## YGe (space group Pnma), (100) surface, 15.8 Å film
DFT-HSE06 results
DOS near EF (about ±0.2 eV): 0.499 states/eV per atom

## tetragonal RhSrGe3 (100) (space group I4mm, #107), thickness t = 6.6 Å
DFT (LDA) results
DOS near EF (about ±0.2 eV): 0.518 states/eV per atom

## tetragonal Pd3Ir (100) (space group I4/mmm, #139), thickness t = 3.9 Å
DFT-HSE06 results
DOS near EF (about ±0.2 eV): 1.168 states/eV per atom

## hexagonal ZnPtSr (11-20) (space group P-6m2, #187), thickness t = 10.8 Å
optB88-vdW results
DOS near EF (about ±0.2 eV): 0.398 states/eV per atom